Simulation summary

- orthorhombic Ni₃Sb: linear response in PBEsol λ 0.21